Simulation summary

Within r²SCAN, Ca4GeTe3S2 (P1) is found to have a volume of 28.6 A^3/atom.
Within PET-OMAD-S (machine-learned potential), Ag3Pt4Pd (Amm2) is found to have a volume of 15.4 A^3/atom.
CrZrHf2N4 (Pmmm) was studied in TM, where its volume equals 11.0 A^3/atom.
Within SevenNet-l3i5 (machine-learned potential), Zn2AuY3 (P-3m1) is found to have a volume of 23.4 A^3/atom.
Within r²SCAN, Mg2Ge2PSb2As (C2) is found to have a volume of 27.0 A^3/atom.
Sn2Cd4Se3S5 (Pm) was studied in PET-MAD-S 1.6 (machine-learned potential), where its volume equals 27.9 A^3/atom.
Within PBEsol, AgPdSc (I4mm) is found to have a volume of 17.2 A^3/atom.
Within r²SCAN, GaIr2Ti (I4/mmm) is found to have a volume of 14.3 A^3/atom.
NiTaSrAs2 (F222) was studied in r²SCAN, where its volume equals 20.7 A^3/atom.
L12 InMg3 was studied in LDA, where its volume equals 21.3 A^3/atom.
Within r²SCAN, HfY2MgO6 (P21/c) is found to have a volume of 12.1 A^3/atom.
In4PtPdZr2 (P4/mmm) was studied in PET-OMat-S (machine-learned potential), where its volume equals 20.1 A^3/atom.